We ran PET-MAD-S 1.6 (machine-learned potential) on B$_{7}$P$_{3}$As$_{2}$Sb$_{2}$ (R3m) and found that its E$_{form}$ is -0.05 eV per atom.